{"formula": "Au3Cd", "sg": "I4/mmm", "case": "uniaxial [110] strain of -2%", "xc": "LDA", "computed bandgap [eV]": 0.00}
{"formula": "CaIrAu", "sg": "Imma", "xc": "HISS", "computed bandgap [eV]": 0.00}
{"formula": "C12H4N2S2", "sg": "P-1", "xc": "HSE06+D3", "computed bandgap [eV]": 1.32}
{"formula": "Pu2O3", "sg": "P-3m1", "case": "+2.4% uniaxial strain along [11-20]", "xc": "HSE06", "remark": "doubtful", "computed bandgap [eV]": 1.61}
{"formula": "Mg6SnO8", "sg": "Fm-3m", "xc": "r2SCAN0", "computed bandgap [eV]": 6.83}
{"formula": "Ti2W3Ni", "sg": "C2", "case": "at 6 GPa", "xc": "HSE06", "computed bandgap [eV]": 0.00}
{"formula": "MgHg2Be2S5", "sg": "I-4m2", "case": "same cell size and shape as MgHg2Be2Se5", "xc": "B3LYP", "computed bandgap [eV]": 2.27}
{"formula": "rhombohedral KNbO3", "sg": "R3m", "case": "-1% biaxial strain in the (10-10) plane", "xc": "GW (G0W0@LDA)", "computed bandgap [eV]": 3.27}
{"formula": "C4H4I2", "sg": "P-1", "xc": "HSE06+D3", "computed bandgap [eV]": 3.66}
{"formula": "Be2ZnCd5S8", "sg": "C2", "case": "on the lattice of Be2Mg5ZnS8", "xc": "r²SCAN", "computed bandgap [eV]": 2.50}
{"formula": "carbon dioxide", "sg": "Pnma", "xc": "LDA", "computed bandgap [eV]": 6.38}
{"formula": "In6Al2O", "sg": "Fm-3m", "case": "same cell size and shape as Y6Al2O", "xc": "HSE06", "computed bandgap [eV]": 0.00}
{"formula": "LuSc5Se4S4", "sg": "P-1", "xc": "PBEsol", "computed bandgap [eV]": 0.00}
{"formula": "CsCl-type LaIn", "xc": "HSE06", "computed bandgap [eV]": 0.00}
{"formula": "C2H12B2N2", "sg": "P21/c", "xc": "HSE06+D3", "computed bandgap [eV]": 7.59}
{"formula": "C6H3Cl2NO2", "sg": "P21/m", "case": "at 6 GPa", "xc": "GW (G0W0@r2SCAN)", "computed bandgap [eV]": 4.06}
{"formula": "Sn3Se4Te2", "sg": "P3m1", "case": "at 3 gigapascals", "xc": "r2SCAN+D3(BJ)", "computed bandgap [eV]": 0.00}
{"formula": "In2SnGeO7", "sg": "Cm", "xc": "r2SCANh", "computed bandgap [eV]": 3.22}
{"formula": "LiCu2AgZrSe4", "sg": "P-42m", "xc": "DD-RSH-CAM", "computed bandgap [eV]": 3.01}
{"formula": "HfNb2Sn", "sg": "P21/m", "xc": "PBEsol+DMFT", "computed bandgap [eV]": 0.00}
{"formula": "La3CuSiSe7", "sg": "P63", "xc": "HSE06", "computed bandgap [eV]": 2.28}
{"formula": "SrRhF6", "sg": "R-3m", "xc": "r²SCAN", "computed bandgap [eV]": 0.00}
{"formula": "TiSnS2Se2", "sg": "C2/m", "case": "ε_biax = +1.6% in the (100) plane, all other strains zero", "xc": "r²SCAN", "computed bandgap [eV]": 0.00}
{"formula": "ordered CdS0.2Se0.2Te0.6", "sg": "R3m", "case": "+1.5% equibiaxial strain in (0001)", "xc": "TM", "computed bandgap [eV]": 0.42}
{"formula": "CsInCdCl6", "sg": "P312", "xc": "GW (G0W0@r2SCAN)", "computed bandgap [eV]": 6.40}
{"formula": "RbTlAg2Te2", "sg": "P-3m1", "case": "P-3m1 chemical order, 25% hetero-pairs", "xc": "HSE06", "computed bandgap [eV]": 1.13}
{"formula": "FeCuSi", "sg": "Cmcm", "xc": "GAM", "computed bandgap [eV]": 0.00}
{"formula": "ordered Ga0.5In0.5P0.5As0.5", "sg": "Pmm2", "case": "at 2 gigapascals", "xc": "B1WC", "computed bandgap [eV]": 1.27}
{"formula": "double perovskite LiLa2RuO6", "case": "uniaxial [100] strain of -2%", "xc": "HSE06", "computed bandgap [eV]": 2.25}
{"formula": "SrRu2Pb2", "sg": "I4/mmm", "case": "same cell size and shape as SrRu2Ge2", "xc": "HSE06", "computed bandgap [eV]": 0.00}
{"formula": "ordered In0.8Al0.1Ga0.1P0.6Sb0.4", "sg": "C2", "case": "strained +1.5% in shear between [100] and [010]", "xc": "HSE03+SOC", "computed bandgap [eV]": 0.35}
{"formula": "WMo2TiSe8", "sg": "P3m1", "case": "uniaxial [11-20] strain of +3.6%", "xc": "BEEF-vdW", "computed bandgap [eV]": 0.00}